With DFT-r2SCAN, we obtain for rhombohedral AgAl$_{4}$ (R$\bar{3}$m) a formation energy of 0.0 eV per atom.